We ran HSE06@PBE on the (11-20) surface of MgZnSSe in P3m1 (10.0 Å film) and found that its electron affinity is 3.18 eV.

When the (1 0 0) surface of PtCu6 in #12 (8.6 Å thin film) is calculated with GGA-PBE, the surface energy is 1.36 J/m2.

When a sheet of Bi4SSe5 in Pm (2 layers) is calculated with PET-OMat-S+D3(BJ) (machine-learned potential), the cleavage energy is 0.36 J/m2.

When Pt7Au in #225 is calculated with DFT-LDA, the bulk modulus is 292 GPa.

When As-site C (4-fold site) in RbCd4As3 in #166 (x_C = 8.33%) is calculated with r²SCAN, the density of states within about 0.4 eV of the Fermi level is 0.131 states/eV per atom.

When the (1 0 0) surface of Hf2Zr4C3N3 in #12 (4.9 Å thin film) is calculated with GGA-PBE, the density of states within about 0.2 eV of the Fermi level is 0.463 states/eV per atom.

We ran HSE on the (1 0 0) surface of anti-Ruddlesden-Popper Ca4P2O (6.7 Å thin film) (remark: doubtful: the step to a band edge, which was taken from another method's bands, may not hold here) and found that its calculated smallest direct gap is 0.189 eV.

We ran DFT-LDA on the (11-20) surface of YScAlN3 in P3m1 (4.7 Å film) and found that its ionization potential is 3.70 eV.

When a neutral Te-on-Se antisite defect (next to 1 Hf and 2 Pt) in a sheet of HfPtSe2Te2 (36 atoms/cell) is calculated with GGA-PBEsol, the density of states within about 0.4 eV of the Fermi level is 0.260 states/eV per atom.

When a neutral In-on-Ag antisite (next to 12 Ag) in Ag3In in P-3m1 (36-atom cell) is calculated with r²SCAN, the mean outward shift of the defect site's first shell of neighbours is 0.028 Å and the largest shift of a host atom is 0.036 Å.

We ran r²SCAN+SOC on the (0001) surface of Li2AuP in #194 (7.8 Å thin film) and found that its work function is 1.62 eV.

When a neutral Ba-on-Sr antisite defect (next to 4 Ba and 4 Sr) in ordered Ba0.25Sr0.75 in #225 (supercell of 32 atoms, under barium-rich conditions) is calculated with GGA-PBEsol, the formation energy is 0.00 eV.

When N substituting for O (3-fold site) in monoclinic HfO2 in P21/c (6.25% N) is calculated with GGA-PBEsol, the net spin moment of the cell is 0.999 μB.

We ran HSE06@PBE on a neutral Al-on-In antisite defect (site 1 of 2) in ordered In0.4Al0.6P in #8 (30 atoms/cell) and found that its calculated widest gap near the Fermi level is 2.017 eV and its calculated gap between filled and empty levels is 2.017 eV.

We ran PET-OMat-S (machine-learned potential) on AlIn2GaN4 in #111 and found that its shear modulus (Hill average) is 80.95 GPa, its Young's modulus (Hill average) is 204.8 GPa, its energy of mixing from AlIn3N4 and AlGa3N4 in the P-43m structure is 29.31 meV/atom, its Poisson's ratio (Hill average) is 0.265, its Vickers hardness (empirical estimate) is 12.22 GPa and its longitudinal speed of sound in a polycrystal is 6.552 km/s.

We ran GGA-PBE on a (010) film of Li2Ga (about 9 Å thick) and found that its work function is 3.54 eV.